- Si (space group Fd-3m), ordered substitutional alloy with Sn occupying 1/16 of the Si sites, cell formula Si₁₅Sn, SG F-43m, charge 0, shear plane (111), shear direction [11-2], other σ_ij = 0: r2SCAN meta-GGA Cauchy shear stress at 21% shear strain 7.26 GPa, Cauchy shear stress at 24.5% shear strain 7.70 GPa, Cauchy shear stress at 28% shear strain 8.03 GPa, Cauchy shear stress at 31.5% shear strain 8.22 GPa, Cauchy shear stress at 35% shear strain 8.22 GPa, Cauchy shear stress at 38.5% shear strain 8.23 GPa
- cubic TiN (space group Fm-3m), under (110)[001] shear, all other stress components relaxed: GGA-PBEsol (remark: past the first instability in r2SCAN) Cauchy shear stress at 31.5% shear strain 54.1 GPa, Cauchy shear stress at 35% shear strain 57.9 GPa, Cauchy shear stress at 38.5% shear strain 60.3 GPa, Cauchy shear stress at 42% shear strain 61.1 GPa, Cauchy shear stress at 45.5% shear strain 60.3 GPa